DFT results

Formula; Space group; System; experimental value; Method; Remark; Calculated E_gap [eV]
Ag₇Zn₃; C2/m, No. 12; -; -; r2SCAN+SOC; -; 0.00
FeRh₄ZnSn₂; P4/mmm, No. 123; -; -; HSE12; not the ground state; 0.00
ordered Sn₀.₆₂₅Ge₀.₃₇₅O; P4mm, No. 99; -; -; r2SCAN; -; 0.32
rock-salt magnesium oxide; -; -; band gap = 7.8 eV (direct); QSGW; -; 8.95
α-MoB2; P6/mmm; +1% uniaxial strain along [1-100]; unstrained MoB2 (hexagonal, P6/mmm): band gap = 0 eV (metallic, no gap); HSE06; -; 0.00
W₂Mo₂CrN₅; P3m1, No. 156; P3m1 order with 14% unlike pairs; -; PBEsol; -; 0.00
GaLuO₃; P2/m, No. 10; -; -; PBEsol; -; 1.78
SrHg₂Ga₂; P4/nmm, No. 129; -; -; BEEF-vdW; -; 0.00
ordered RbI₁.₅Br₀.₅; C2/m, No. 12; on the lattice of K2I3Br; -; HSE06; -; 2.88
Ba₃Cu₆SiGe₂; C2/m, No. 12; -; -; PBEsol; -; 0.00
NbSn2PtTe7Se; Pm; -2.25% uniaxial strain along [001]; -; HSE06; -; 0.00
δ-vanadyl phosphate; -; +1% uniaxial strain along [001]; -; DD-r2SCANH; -; 4.54
KNaAl₂Ge₂; P4mm, No. 99; at 2 GPa; -; HSE06; -; 0.00
Hf3Pt; Pm-3n; -; -; HSE06; -; 0.00
SiSe2; Ibam; at 2 GPa; SiSe2 (phase not stated) at ambient pressure: band gap = 2.4 eV; HSE06+D3; -; 2.43
Cu₃BiS₄; I-42m, No. 121; -; -; r2SCAN; -; 0.00
chalcopyrite copper gallium telluride; I-42d, No. 122; +1.5% uniaxial strain along [100]; unstrained CuGaTe2 (chalcopyrite, I-42d): band gap = 1.23 eV; optB88-vdW; -; 0.32
SnGe₄C; Cm, No. 8; -1% uniaxial strain along [001]; -; LAK; -; 0.00
YMnC₂; Cmcm, No. 63; spins up-down-up-down; -; HSE06; -; 0.00
Fe₇TlN₂; P4/mmm, No. 123; -; -; HSE06; -; 0.00
GeIBr2; C2/m; at 3 GPa; -; HSE06+D3; -; 2.98
NaLuTe2; P3m1; P3m1 order with 25% unlike pairs; -; HISS; -; 0.00
Rb₂I₃BrF₂; Pmm2, No. 25; -; -; HSE06; -; 2.18
Cd₇S₂SeTe₄; R3m, No. 160; -; -; PBEsol; -; 0.00
SrCaMgPAs; Cmc2₁, No. 36; -; -; HSE06; -; 1.86
Mg4CuGa; I422; +1.6% biaxial strain in the (110) plane; -; vdW-DF-cx; -; 0.00
Zn₂ScPN₄; I-4, No. 82; on the lattice of Zn2GaPN4; -; HSE06; -; 3.29
RbIF; I4/mmm; -; -; PBE0; -; 3.18
Al₃B₃P₄As₂; P3m1, No. 156; -; -; HSE06; -; 0.86
Hf₄ZrTiN₄O₆; Cm, No. 8; at 2 GPa; -; TASK; -; 2.93
Co₈Al; I4/mmm, No. 139; no spin; -; mBEEF; -; 0.00
Ca₂BiI; P3m1, No. 156; -; -; GW (G₀W₀@PBE); -; 2.15